Calculated properties

ordered PdGe0.5Si0.5 [P21]
functional: r2SCAN+rVV10
E_f: -0.32 eV per atom

GaB2As2P [Amm2]
functional: LDA
remark: doubtful: it includes the strain energy of another functional's geometry
E_f: 0.39 eV per atom

ordered Sn0.5Ge0.1Si0.4 [Imm2]
functional: PET-MAD-S 1.6 (machine-learned potential)
E_f: 0.13 eV per atom

ordered ZnGe0.25Si0.75N2 [P-4]
functional: r²SCAN
remark: doubtful: it includes the strain energy of another functional's geometry
E_f: -0.83 eV per atom

hexagonal Ni2In [P63/mmc]
functional: PBEsol
E_f: 0.00 eV per atom

GeSSe [Imma]
functional: PBEsol
remark: doubtful: it includes the strain energy of another functional's geometry
E_f: -0.23 eV per atom

MgAs2O5 [Cmcm]
functional: PW91
E_f: -1.31 eV per atom

yttrium hafnium titanium oxide (Y2HfTiO7) [Cm]
functional: LAK
remark: doubtful: it includes the strain energy of another functional's geometry
E_f: -3.78 eV per atom